First-principles data

Compound	Space group	experimental value	Method	Result
TlAgTe	Pnma	-	r2SCAN	ρ_calc 8.54 g/cm³; energy above the lowest-energy combination of other phases -15 meV atom⁻¹; crystal binding energy relative to isolated atoms 2.67 eV/atom
W2N3	I4/mmm	-	PBE	ρ_calc 12.13 g/cm³; energy above the lowest-energy combination of other phases 201 meV atom⁻¹; crystal binding energy relative to isolated atoms 6.77 eV/atom; electronic DOS g(EF) 0.25 per eV per atom
GdLuCu2Se4	Pc	-	r²SCAN+rVV10	ρ_calc 7.81 g/cm³; energy above the lowest-energy combination of other phases 22 meV atom⁻¹; crystal binding energy relative to isolated atoms 4.87 eV/atom
ScMnP	P6_3mc	-	r2SCAN	ρ_calc 4.60 g/cm³; energy above the lowest-energy combination of other phases 318 meV atom⁻¹; crystal binding energy relative to isolated atoms 4.36 eV/atom; electronic DOS g(EF) 0.30 per eV per atom
Rb5AgSe3	Cmc2_1	-	r2SCAN	ρ_calc 3.28 g/cm³; energy above the lowest-energy combination of other phases 34 meV atom⁻¹; crystal binding energy relative to isolated atoms 2.67 eV/atom
W2MnFe	P4/mmm	-	r2SCAN	ρ_calc 14.39 g/cm³; crystal binding energy relative to isolated atoms 5.69 eV/atom; electronic DOS g(EF) 0.773 per eV per atom
SrRhAsH	P4/nmm	-	r2SCAN	ρ_calc 6.20 g/cm³; energy above the lowest-energy combination of other phases -5 meV atom⁻¹; electronic DOS g(EF) 0.48 per eV per atom
Ba3TaSe5	P6_3/mcm	-	r2SCAN	ρ_calc 6.33 g/cm³; energy above the lowest-energy combination of other phases 158 meV atom⁻¹; crystal binding energy relative to isolated atoms 4.72 eV/atom; electronic DOS g(EF) 0.36 per eV per atom
LiLuIn2	Fm-3m	-	r2SCAN	ρ_calc 7.57 g/cm³; energy above the lowest-energy combination of other phases 16 meV atom⁻¹; crystal binding energy relative to isolated atoms 3.10 eV/atom; electronic DOS g(EF) 0.25 per eV per atom
cubic PbF2	-	density 7.77 g/cm³ (β, fluorite); PbF2 (phase not stated): cohesive energy 3.51 eV per atom (heats of formation)	r2SCAN	ρ_calc 7.85 g/cm³; crystal binding energy relative to isolated atoms 4.08 eV/atom
K4V2O7	C2	-	r2SCAN	ρ_calc 2.73 g/cm³; energy above the lowest-energy combination of other phases -10 meV atom⁻¹; crystal binding energy relative to isolated atoms 4.98 eV/atom
CrAl8	P63/mcm	-	r2SCAN	ρ_calc 3.19 g/cm³; energy above the lowest-energy combination of other phases 45 meV atom⁻¹; crystal binding energy relative to isolated atoms 3.62 eV/atom; electronic DOS g(EF) 0.37 per eV per atom
TlAgS2	Pna2_1	-	r²SCAN+rVV10	ρ_calc 6.18 g/cm³; crystal binding energy relative to isolated atoms 3.12 eV/atom; electronic DOS g(EF) 0.004 per eV per atom
HfAs2	Pnma	-	r2SCAN	ρ_calc 9.67 g/cm³; energy above the lowest-energy combination of other phases -29 meV atom⁻¹; crystal binding energy relative to isolated atoms 4.88 eV/atom; electronic DOS g(EF) 0.09 per eV per atom
Cs2PdP2	Cmcm	-	PBE	ρ_calc 4.36 g/cm³; crystal binding energy relative to isolated atoms 2.97 eV/atom
BaHgO2	P6_3/mmc	-	r²SCAN+rVV10	ρ_calc 6.57 g/cm³; energy above the lowest-energy combination of other phases -127 meV atom⁻¹; crystal binding energy relative to isolated atoms 3.96 eV/atom
Sr2Cu3Ga	P6/mmm	-	r2SCAN	ρ_calc 5.25 g/cm³; energy above the lowest-energy combination of other phases 68 meV atom⁻¹; crystal binding energy relative to isolated atoms 3.16 eV/atom; electronic DOS g(EF) 0.50 per eV per atom
Cr8As3P	P4mm	-	r2SCAN	ρ_calc 6.16 g/cm³; energy above the lowest-energy combination of other phases 76 meV atom⁻¹; crystal binding energy relative to isolated atoms 3.55 eV/atom; electronic DOS g(EF) 0.53 per eV per atom
Mn2Cu	I4/mmm	-	r2SCAN	ρ_calc 7.18 g/cm³; crystal binding energy relative to isolated atoms 3.57 eV/atom; electronic DOS g(EF) 0.256 per eV per atom
SrBr2	Pnma	SrBr2 (P4/n): cohesive energy 264.7 kcal/mol; SrBr2 (tetragonal, P4/n): density 4.216 g/cm³ (298 K)	r²SCAN+rVV10	ρ_calc 3.68 g/cm³; crystal binding energy relative to isolated atoms 4.00 eV/atom
Na2CuAs	Cmcm	-	r2SCAN	ρ_calc 3.70 g/cm³; energy above the lowest-energy combination of other phases -30 meV atom⁻¹; crystal binding energy relative to isolated atoms 2.70 eV/atom
NiTa2Te2	P2/m	-	PBE	ρ_calc 7.87 g/cm³; energy above the lowest-energy combination of other phases 105 meV atom⁻¹; crystal binding energy relative to isolated atoms 5.43 eV/atom; electronic DOS g(EF) 0.89 per eV per atom
RbGaF3	Fm-3m	-	r2SCAN	ρ_calc 4.22 g/cm³; crystal binding energy relative to isolated atoms 3.99 eV/atom
CuCrO(PO4)	C2/c	-	r²SCAN+U	ρ_calc 4.47 g/cm³; energy above the lowest-energy combination of other phases 11 meV atom⁻¹
BaCuZnP2	I-4m2	-	r2SCAN	ρ_calc 5.40 g/cm³; crystal binding energy relative to isolated atoms 3.54 eV/atom; electronic DOS g(EF) 0.42 per eV per atom
Ni3Si	Pm-3m	density 7.91 g/cm³ (X-ray)	PBE	ρ_calc 7.87 g/cm³; energy above the lowest-energy combination of other phases -20 meV atom⁻¹; crystal binding energy relative to isolated atoms 5.16 eV/atom; electronic DOS g(EF) 0.51 per eV per atom
fluorite-type MnF2	-	MnF2 (rutile, P42/mnm): density 3.926 g/cm³ (293 K, bulk density)	r²SCAN+U+rVV10	ρ_calc 4.50 g/cm³; energy above the lowest-energy combination of other phases 15 meV atom⁻¹
NiHf2N2	I4/mmm	-	r2SCAN	ρ_calc 12.62 g/cm³; crystal binding energy relative to isolated atoms 6.95 eV/atom; electronic DOS g(EF) 0.33 per eV per atom
Ba2YGaTe5	P-1	-	r2SCAN	ρ_calc 5.44 g/cm³; energy above the lowest-energy combination of other phases 11 meV atom⁻¹; crystal binding energy relative to isolated atoms 4.04 eV/atom
SeOCl2	P-1	-	r²SCAN+D4	ρ_calc 2.72 g/cm³; energy above the lowest-energy combination of other phases 20 meV atom⁻¹
BaCdSn	C2/m	-	r2SCAN	ρ_calc 6.37 g/cm³; energy above the lowest-energy combination of other phases 37 meV atom⁻¹; crystal binding energy relative to isolated atoms 2.75 eV/atom; electronic DOS g(EF) 0.13 per eV per atom
SrCuAs2	P4/nmm	-	PBE	ρ_calc 5.66 g/cm³; energy above the lowest-energy combination of other phases 62 meV atom⁻¹; crystal binding energy relative to isolated atoms 3.33 eV/atom; electronic DOS g(EF) 0.61 per eV per atom